Simulation summary

| formula | system | theory | remark | result |
|---|---|---|---|---|
| interstitial carbon just below the silicon-terminated (111) surface of NiSi₂ | areal carbon concentration 2.0 nm⁻², lowest-energy configuration with the atom in the first 2.58 Å below the surface | rev-vdW-DF2 | - | vibrational wavenumber of C in the frozen host (lowest of its three modes) 245 1/cm; middle of the three vibrational frequencies of C (host atoms fixed) 418 1/cm; C vibrational frequency (highest of three modes, frozen lattice) 799 1/cm |
| C at a subsurface interstitial site of the Co/Si-terminated CoSi(100) surface | C in its lowest-energy position at 2.15–4.3 Å depth, 1.3 atoms nm⁻² | rev-vdW-DF2 | - | vibrational wavenumber of C in the frozen host (lowest of its three modes) 494 1/cm; middle of the three vibrational frequencies of C (host atoms fixed) 611 1/cm; C vibrational frequency (highest of three modes, frozen lattice) 848 1/cm |
| additional C atom in a-Ru₅₀Ta₅₀ | in one cell, at the most stable site, with nearby atoms Ru 2.10, Ta 2.14, Ta 2.15, Ru 2.17, Ta 2.17, Ta 2.21 Å away | r²SCAN | a learned potential made the glass | vibrational frequency ν_min of C (lowest of 3 modes, fixed host) 530 1/cm; C vibrational frequency (host atoms fixed, middle of three modes) 615 1/cm; C vibrational frequency (frozen host, highest of three modes) 689 1/cm |
| additional C atom in a-Ta₄N₅ | in one cell, at the most stable site, with nearby atoms Ta 1.98, Ta 2.03, Ta 2.24, Ta 2.28, Ta 2.33 Å away | r²SCAN | a learned potential made the glass | vibrational frequency ν_min of C (lowest of 3 modes, fixed host) 415 1/cm; C vibrational frequency (host atoms fixed, middle of three modes) 639 1/cm; C vibrational frequency (frozen host, highest of three modes) 920 1/cm |